DFT results

Calculations on BaSr3Si2O8 (No. 2) with r²SCAN yield a K0 of 87 GPa.
Calculations on ScRhO3 (R3c) with r2SCAN+rVV10 yield a K0 of 221 GPa.
Calculations on NbSi2P4 (No. 160) with r2SCAN+D4 yield a K0 of 51 GPa.
With r2SCAN+rVV10, we obtain for Tl2GeS4 (No. 14) a K0 of 20 GPa.